Compound, Space group, System, Functional, Remark, Maximum site-projected spin moment [Bohr magnetons]
4H-CSi, P6_3mc, "silver-for-silicon substitution (site 1 of 2), with 2.78% silver", PBEsol+D3, -, 0.274
NbO6TaV, Cm, -, Hartree-Fock, -, 2.780
Ba2NaNi3O6, Fmmm, -, r2SCAN meta-GGA, -, 0.382
wurtzite-derived GeMgN2, -, "tungsten-for-magnesium substitution, substitution level 1/8", r2SCAN meta-GGA, doubtful: two programs disagree under PBEsol, 0.894
GdNaSe2, R-3m, -, optPBE-vdW, -, 6.752
CuF6Si, P-1, -, DFT (PBEsol), -, 0.756
Fe6Nb6O23S, P1, -, PBEsol+U, not the ground state, 4.395
Ga2InTe3, -, "neutral antisite gallium on the tellurium sublattice (site 6 of 6) in a sheet, periodic cell with 36 atoms", HSE03, -, 0.136
La2NiPtO6, P21/c, -, HSE06 hybrid DFT, -, 1.718
CaO4Pu, R-3m, "(11-20) surface, 7.7 Å thick", HSE06 hybrid DFT, -, 2.697
MoNb2Se4Te2, P3m1, -, HSE12s, -, 0.743
HKRb2Te, P4/mmm, "bismuth-for-tellurium substitution, substitution level 1/8", HSE06 hybrid DFT, doubtful, 0.692